Calculated properties

Within r2SCAN+rVV10, initially bare Ir(111), after adsorbing 23.6 F per nm² (0.76 nm² cell) (remark: a rebuilt layer, which a real surface needn't reach; from a provisional projection) is found to have an arithmetic mean of the F-Ir ICOHP over added F atoms bonded to 1 Ir of -4.74 eV and an avg. F-Ir bond order from ICOBI, added F on 1 Ir of 0.60.